Q: What does r2SCAN+rVV10 give for rhombohedral CdAl₄As₄Se (R3m, #160)?
A: The largest eigenvalue of κ_lat (r2SCAN, phonon BTE, T = 300 K) is 20.89 W m-1 K-1.

Q: What does r2SCAN meta-GGA give for the orthorhombic BiScO₄ (010) surface (Cmmm, #65)?
A: The VBM depth below vacuum is 7.8 eV.

Q: What does r2SCAN meta-GGA give for tetragonal Y₅Mg₄Ru₄ (I4/mmm, #139)?
A: The calculated density is 5.58 g/cm^3, the energy above the convex hull of competing phases is 29 meV/atom, the cohesive energy of the solid is 4.28 eV atom⁻¹ and the DOS(EF) is 0.50 per eV per atom.

Q: What does Boltzmann equation in r2SCAN give for rhombohedral KInCr₂O₈ (R3̄, #148)?
A: The off-diagonal share of the lattice thermal conductivity at 300 K from r2SCAN Boltzmann transport is 18.98 %, the max-to-min anisotropy ratio of the phonon thermal conductivity at 300 K from r²SCAN BTE calculations is 2.15, the minimum principal component of κph(300 K) from the BTE at the r²SCAN level is 0.82 W m-1 K-1, the average relative linewidth ⟨Γ/ω⟩ at 300 K from the r2SCAN phonon Boltzmann equation is 4.08 % and the average κL (r2SCAN, 300 K) is 1.5 W m-1 K-1.

Q: What does r2SCAN meta-GGA give for the tetragonal Nb₃As (130) surface (P4₂/n, #86)?
A: The surface energy γ is 2.0 J/m2.

Task: estimate the r2SCAN+U result for monoclinic MnWO₄ (P2/c, #13).
Answer: mean free path at which the normalized cumulative κph reaches 0.5 at 300 K in r²SCAN+U BTE calculations 20.7 nm and four-phonon scattering fraction for heat-carrying modes at 300 K from the Boltzmann transport equation with r2SCAN+U 5.0 %

Task: estimate the AMSET (on r2SCAN's bands) result for orthorhombic Sm₂S₃ (Pnma, #62).
Answer: electron mobility (μe) in the PD 75.9 cm²/Vs and mobility μp of holes in the photodiode material 25.5 cm²/Vs

Q: What does G₀W₀@r2SCAN give for hexagonal Ti₄PbC₃ (P6₃/mmc, #194)?
A: The hot-electron lifetime at 2 eV (G0W0) is 5.7 fs, the G0W0 electron inelastic mean free path at 2 eV is 1.4 nm, the G0W0 electron inelastic mean free path at 5 eV is 0.5 nm, the τh at 2 eV (G₀W₀) is 16.4 fs and the G0W0 hole inelastic mean free path at 2 eV is 4.7 nm.

Task: estimate the Boltzmann equation in r2SCAN result for monoclinic Ag₂CdGeTe₂Se₂ (C2, #5) (temperature: 300).
Answer: mean relative phonon linewidth at 300 K (r2SCAN) 8.3 %

Task: estimate the r2SCAN meta-GGA result for tetragonal Cs₄PaO₅ (I4, #79) (remark: the magnetic order is undecided).
Answer: net spin moment 0.1 μ_B/atom

Task: estimate the r2SCAN+DMFT at 600 K with no U on the anions, paramagnetic, at long wavelengths result for cubic Ni₂TiO₄ (Fd3̄m, #227).
Answer: long-wavelength index of refraction from dynamical mean-field theory 2.111

Task: estimate the r2SCAN meta-GGA result for Zr2AgCd (P4mm).
Answer: formation energy from the elements -0.1 eV atom⁻¹